{"compound": "slab model of the orthorhombic Pca21 Hf₀.₅Zr₀.₅O₂ (100) surface (free-standing, 12 cation layers)", "system": "P ∥ c, alternating Hf/Zr planes, unpassivated", "method": "r2SCAN+rVV10", "remark": "the same calculation in HSE06 missed its lab check; the k-mesh can miss a band edge", "bulk-referenced IP on the positive side of the polarization [eV]": 7.67, "ionisation energy I from bulk E_v at the surface with negative bound charge [eV]": 8.13}
{"compound": "free-standing HfO₂ slab (parent phase: monoclinic P21/c, orientation: (111), cation layers: 8)", "system": "4 O per face in a 49 Å² surface unit cell, each replaced with 2 F", "method": "one-shot HSE06 on r2SCAN+rVV10 orbitals and geometries", "remark": "this method missed its lab check; the k-mesh can miss a band edge", "IE from the bulk valence band edge (two-face mean) [eV]": 10.69}
{"compound": "a free-standing (010) film of 6 cation layers cut from monoclinic (P21/c) ZrO2", "system": "with 2 × (O replaced by NH) on each face per 27 Å² cell", "method": "HSE06 on r2SCAN+rVV10 geometries", "remark": "this method missed its lab check; sensitive to the arrangement of H; the k-mesh can miss a band edge", "IE from the bulk valence band edge (two-face mean) [eV]": 6.59}